{"compound": "one H adatom on pristine θ-TaN(0001) with Ta termination", "method": "rev-vdW-DF2", "minimum adatom–Ta distance at the TS of the lowest-barrier hop [Å]": 1.93, "perpendicular height at the transition state for the most favourable hop, referenced to the clean surface's highest atom [Å]": 1.25, "QTAIM (Bader) charge at the saddle point of the lowest-barrier hop [e]": -0.54, "adatom spin moment magnitude (Hirshfeld) at the lowest-barrier hopping saddle point [μ_B]": 0.00}
{"compound": "Ni-doped Pbcn HfO2 (3.12 cat.% Ni) with compensating O vacancies on 1.56% of O sites", "system": "fully relaxed, single Hf31NiO63 SQS", "method": "LDA", "remark": "not checked against measurements", "smallest pseudocubic lattice constant [Å]": 4.897, "median of the three pseudocubic lattice parameters [Å]": 5.136, "longest pseudocubic lattice parameter [Å]": 5.600}
{"compound": "amorphous In-Zn mixed oxide with a molar In-to-Zn ratio of 5:1", "system": "In atom (neighbours O at 2.08, 2.10, 2.17, 2.21 and 2.22 Å; nearest metal Zn at 2.92 Å; 1.98 Å from the defect) at an O vacancy (charge +1; the missing O was bonded to 3 In; nearest metals In at 2.0 Å, In at 2.0 Å, In at 2.3 Å, Zn at 3.4 Å and Zn at 3.5 Å)", "method": "LAK on r2SCAN geometries", "remark": "a learned potential made the glass; it may ionize in a larger cell; this form is never the stable one in HSE06", "site-projected s spin magnetisation (PAW sphere) [electrons]": 0.007, "atomic p spin population (PAW sphere) [electrons]": 0.004, "atomic d spin population ρd within the PAW radius [electrons]": 0.005}
{"compound": "bare Si(100), with buckled dimers (p(2×2))", "system": "C atom (in C2H6N; bonded to 3 H and N; 1.7 Å above the adsorbate-free surface's top heavy atom) of reacted Sn(NMe2)4 (split into C6H18N3Sn (on Si) and C2H6N (on Si)), coverage 0.85 per nm²", "method": "HSE06 ΔSCF on r2SCAN+rVV10 geometries", "remark": "not checked against measurements; other products may be lower", "carbon 1s binding energy minus that of carbon bonded to 3 hydrogen atoms and one nitrogen atom in gaseous Sn(NMe2)4 [eV]": -0.41}
{"compound": "ferroelectric orthorhombic HfO2", "system": "oxygen divacancy, +1 charge state, spin-1/2, at O sites with 3 and 4 Hf neighbors at average distances of 2.10 and 2.18 Å respectively, near-C1 symmetry", "method": "PBEsol on HSE06 geometries", "remark": "the electron may be partly the host's own", "integrated spin density summed over all Hf sites [electrons]": 0.68, "integrated spin density summed over all O sites [electrons]": 0.32}
{"compound": "surface reaction Al(CH3)2Cl_ads → Al(CH3)2_ads + Cl_ads on single-crystal Ni(111)", "method": "rev-vdW-DF2", "remark": "this method missed its lab check; a bond is so stretched that an adsorbate may be little more than its pieces; a pose with a barely broken bond is lower; the path may not begin at the reactant's pose; it probably has a faster way to split", "activation energy from the adsorbed reactant [eV]": 0.02}
{"compound": "low-density a-InGaZnO4 (ρ = 5.24 g/cm³)", "system": "O atom (bonded to 2 In, 1 Ga and 1 Zn; 2.90 Å from the defect) at an O vacancy (charge 0; the missing O was bonded to 1 In, 1 Ga and 2 Zn; nearest metals Ga at 1.5 Å, In at 1.9 Å, Zn at 2.4 Å, Zn at 2.5 Å and Zn at 3.6 Å)", "method": "r2SCAN", "remark": "not checked against measurements; a learned potential made the glass; with the core hole its sign may differ", "initial-state O 1s core-level binding energy shift relative to the O average in the defect-free film [eV]": 0.61, "initial-state contribution to the O 1s binding energy shift, referenced to the same atom with no defect present [eV]": 0.00}
{"compound": "amorphous In-Ga mixed oxide with a molar In-to-Ga ratio of 3:1", "system": "Ga atom (neighbours O at 1.80, 1.81 and 1.90 Å; nearest metal Ga at 3.03 Å; 1.95 Å from the defect) with the most spin in its sphere at an O vacancy (charge +1; the missing O was bonded to 2 In and 1 Ga; nearest metals Ga at 2.0 Å, In at 2.3 Å, In at 2.4 Å, Ga at 2.9 Å and In at 3.5 Å)", "method": "LAK on r2SCAN geometries", "remark": "not checked against measurements; a learned potential made the glass; it may ionize in a larger cell; the isotropic part lacks core polarization; this form is never the stable one in HSE06", "Fermi contact term of the ⁶⁹Ga nucleus [MHz]": 1250, "⁶⁹Ga principal HFCC (smallest in magnitude) [MHz]": 1203, "principal ⁶⁹Ga hyperfine coupling constant of intermediate magnitude [MHz]": 1206, "principal value of A(⁶⁹Ga) with the largest magnitude [MHz]": 1341}
{"compound": "transition structure for formation of MoOClF3 and SiH2ClF via gas-phase ligand exchange of MoOF4 with SiH2Cl2", "system": "S = 0 pathway", "method": "ωB97X-D3(BJ)", "imaginary-mode wavenumber (magnitude) [cm^-1]": 162, "q_Hirshfeld (first reactant fragment) [e]": 0.01}
{"compound": "NH3* → NH2* + H* on the Si-terminated TaSi2(10-12) surface", "method": "optB88-vdW//rev-vdW-DF2", "remark": "not checked against measurements", "reaction energy for separately adsorbed reactants and products [eV]": -0.69}
{"compound": "aqueous Si-O scission with HF as the etching species (SiF3-OSiH3 cluster for SiO2)", "system": "associative attack at 1 molar etchant, with 3 more water molecules included explicitly", "method": "LC-ωPBE-D3(BJ)/SMD//B3LYP-D4", "remark": "this method missed its lab check", "ΔG‡ of TS4 measured from the separated reactants at 25 °C (Si–O scission and H transfer) [kJ mol⁻¹]": 27.6, "G(product complex) − G(separated reactants) at 25 °C [kJ mol⁻¹]": -0.2}
{"compound": "rutile TiO2 supercell (8 formula units) containing 1 oxygen vacancy and 2 La substituting for Ti", "system": "lowest-energy configuration found, (001) film under 0% biaxial strain, space group P1, ideal rutile axes with a ≤ b, single domain, constant strain, 0 K", "method": "PBEsol", "remark": "the same calculation in r2SCAN+rVV10 missed its lab check; the rutile cell is partly reconstructed; undoped rutile TiO2 comes out much too soft", "through-thickness large-signal dielectric constant κ for a ±1 MV/cm field swing": 33.3, "induced out-of-plane polarisation at a field of 1 MV/cm, in the stiffer sense [μC/cm2]": 2.78, "energy stored per unit volume at a through-thickness field of 1 MV/cm of the stiffer polarity [J/cm³]": 1.37}
{"compound": "O vacancy holding one H in amorphous In-Zn oxide (In:Zn = 1:5)", "system": "site average", "method": "HISS", "remark": "a learned potential made the glass; not checked against measurements; in r2SCAN it would probably ionise first at some sites", "minimum barrier for a single hop converting M–H to hydroxyl, q = +1 [eV]": 1.59}
{"compound": "TiBr4 + SiCl4 → TiBr3Cl + SiBrCl3 (gas-phase ligand exchange)", "method": "ωB97X-D3(BJ)", "length of the new titanium–chlorine bond in the first reaction product [Å]": 2.15, "first-product Mayer bond order for the newly created Ti–Cl bond": 1.23, "Hirshfeld charge of Ti in the first product [e]": 0.33, "newly formed Si–Br bond distance in product 2 [Å]": 2.18, "MBO(Si–Br) for the new bond in the second product": 1.25, "Hirshfeld charge at the Si center of the second product [e]": 0.32}
{"compound": "gas-phase ion-pair formation e⁻ + InMeF → InF⁻ + CH3⁺ + e⁻", "method": "r2SCAN-D4//ωB97X-D3(BJ)", "remark": "not checked against measurements", "minimum energy thermochemically required for the reaction at 0 K [eV]": 10.31}
{"compound": "SiHCl adsorbed on Co/Si-terminated CoSi(100)", "method": "RPBE//rev-vdW-DF2", "remark": "the same calculation in rev-vdW-DF2 missed its lab check", "formation energy relative to SiH4(g), HCl(g) and H2(g) [eV]": -1.05}